With r²SCAN, we obtain for C2 N2 Nb3 Zr1 [Pmmm] a formation energy of -1.09 eV per atom.
With SG4, we obtain for the Ba-Ni-Cu compound BaNi2Cu3 [P6/mmm] a volume of 15.2 Å³ per atom.
Calculations on titanium molybdenum rhenium sulfide (TiMoReS6) [Cm] (at 3 GPa) with r2SCAN+D3(BJ) yield a lattice constant a of 14.86 Å, a lattice constant b of 3.163 Å, a lattice constant c of 6.879 Å, a density of 5.686 g/cm³, a mean distance to the nearest neighbour of 2.375 Å and a shortest distance from Ti to its first shell of neighbours of 2.372 Å.
Calculations on the Pd-Ag compound PdAg [Pmmn] with HSE06 yield a calculated band gap of 0.00 eV.
With PBEsol, we obtain for ordered In0.5Ga0.5YN2 [R3m] (+3.6% uniaxial strain along [11-20]) (remark: doubtful) a mean electronic relative permittivity of 7.868 and a long-wavelength refractive index (mean over directions) of 2.805.
Calculations on yttrium scandium aluminum nitride (YScAlN3) [P3m1] (+2.4% uniaxial strain along [1-100]) with PBEsol on HSE06 bands+SOC yield an electron mobility at 300 K (mean over directions) of 415.3 cm²/(V s), an electron mobility at 300 K (along the stress) of 388.3 cm²/(V s), an electron mobility at 300 K (across the stress, on average) of 428.8 cm²/(V s), a hole mobility at 300 K (mean over directions) of 273.9 cm²/(V s), a hole mobility at 300 K (along the stress) of 199.9 cm²/(V s) and a hole mobility at 300 K (across the stress, on average) of 310.9 cm²/(V s).
With MACE-MPA-0+D3(BJ) (machine-learned potential), we obtain for MgAgAsO4 [Cmcm] a lowest optical phonon at the zone centre (negative if imaginary) of 41.90 cm⁻¹.
With PBEsol, we obtain for the Cu-Ir-Ni-Al compound CuIrNi2Al4 [Pmm2] (remark: without LO-TO splitting) a highest zone-center phonon frequency of 375 cm⁻¹.
With Stillinger-Weber (force field), we obtain for Hg7 S3 Te4 [Imm2] (remark: without LO-TO splitting) a highest zone-center phonon frequency of 335 cm⁻¹.
With SOGGA, we obtain for Tl2ZrF6 [P-3m1] (at 2.5 GPa) a lowest optical phonon at the zone centre (negative if imaginary) of 45.74 cm⁻¹, a mean electronic relative permittivity of 3.284, a long-wavelength refractive index (mean over directions) of 1.812 and a birefringence (extraordinary less ordinary index) of -0.047.
With PET-OMat-S (machine-learned potential), we obtain for titanium niobium molybdenum nitride (TiNb2MoN4) [P3m1] a lowest optical phonon at the zone centre (negative if imaginary) of 121.2 cm⁻¹.
Calculations on purple gold (AuAl2) (-0.5% biaxial strain in the (111) plane) with PET-OMat-S (machine-learned potential) (remark: without LO-TO splitting) yield a highest zone-center phonon frequency of 236 cm⁻¹.